Formula & Space group & Case & Method & Remark & Result \\
\hline
InPt6Mn & P4/mmm, no. 123 & - & WC & - & density of states N(E) averaged over approximately E_F ± 0.2 eV 0.771 states/eV per atom; spin polarization near the Fermi level 14.66 %; maximum atom-resolved spin moment 3.527 μ_B \\
FePbIn2Cl6 & R-3, no. 148 & uniaxial strain ε = -1.6% along [11-20] & AM05 & - & density of states N(E) averaged over approximately E_F ± 0.2 eV 0.756 states/eV per atom; spin polarization near the Fermi level -100 %; maximum atom-resolved spin moment 3.458 μ_B \\
chromium gallium carbide MAX phase & - & -2% biaxial strain parallel to (0001) & DFT (LDA) & - & density of states N(E) averaged over approximately E_F ± 0.2 eV 0.766 states/eV per atom \\
CoPtO2 delafossite & - & uniaxial strain ε = -1% along [1-100] & DFT (r2SCAN) & - & density of states N(E) averaged over approximately E_F ± 0.2 eV 0.120 states/eV per atom; strain energy per atom 0.951 meV/atom; axial stress under uniaxial loading (tensile positive) -3.028 GPa \\
Nb8Cu & I4/mmm & - & DFT (PBEsol) & - & density of states N(E) averaged over approximately E_F ± 0.2 eV 1.014 states/eV per atom \\
Ga2CoTi & Cmcm, no. 63 & in the unit cell of ZrCoGa2 & DFT (LDA) & - & density of states N(E) averaged over approximately E_F ± 0.2 eV 0.624 states/eV per atom \\
GaB2N2Sb & Fmm2, no. 42 & - & vdW-DF2 & - & density of states N(E) averaged over approximately E_F ± 0.2 eV 0.211 states/eV per atom \\
Al4NiRhRu2 & P4mm, no. 99 & - & DFT (r2SCAN) & - & density of states N(E) averaged over approximately E_F ± 0.2 eV 0.424 states/eV per atom; Hill shear modulus 116.8 GPa; E_VRH 294.6 GPa; C11 335.9 GPa; C12 138.7 GPa; C13 134.1 GPa \\
GaRhLi2 & F-43m, no. 216 & +2.4% biaxial (001) strain at constant perpendicular cell length & HSE12s & - & density of states N(E) averaged over approximately E_F ± 0.2 eV 0.289 states/eV per atom; average Fermi velocity 9.055 10⁵ m/s; strain energy per atom 7.375 meV/atom; average in-plane stress (σ_xx + σ_yy)/2 (tensile > 0) 3.911 GPa \\
CrP2Se6 & R3 & - & rev-vdW-DF2 & - & density of states N(E) averaged over approximately E_F ± 0.2 eV 0.481 states/eV per atom; maximum atom-resolved spin moment 2.459 μ_B \\
ScCrW4 & Cm & at 6 GPa & hybrid DFT (HSE06) & - & density of states N(E) averaged over approximately E_F ± 0.2 eV 0.531 states/eV per atom \\
ZnAl2N & Cmcm, no. 63 & - & DFT (r2SCAN) & - & density of states N(E) averaged over approximately E_F ± 0.2 eV 0.185 states/eV per atom \\
molybdenum mononitride (MoN) & P6_3/mmc, no. 194 & - & hybrid DFT (HSE06) & - & density of states N(E) averaged over approximately E_F ± 0.2 eV 0.284 states/eV per atom \\
ordered In0.6Ga0.4Sb & C2/m, no. 12 & - & DFT (r2SCAN) & - & density of states N(E) averaged over approximately E_F ± 0.2 eV 0.569 states/eV per atom \\
W6TaHf2 & C2/m, no. 12 & in the unit cell of Ti2TaW6 & WC & - & density of states N(E) averaged over approximately E_F ± 0.2 eV 0.691 states/eV per atom \\
L12 Cu3Pd & Pm-3m, no. 221 & uniaxial strain ε = -0.75% along [110] & DFT (LDA) & doubtful: the k-mesh, or the interpolation on it, may be too coarse & density of states N(E) averaged over approximately E_F ± 0.2 eV 0.388 states/eV per atom; average Fermi velocity 6.793 10⁵ m/s \\